First-principles data

Within HSE06+D3, Hf2Zr2S7Se (P3m1) (-1% uniaxial strain along [0001]) is found to have a theoretical electronic band gap of 1.18 eV.

Within rev-vdW-DF2, C10H16N2O8Pd (P1) (at a pressure of 1.5 GPa) is found to have a theoretical electronic band gap of 2.41 eV.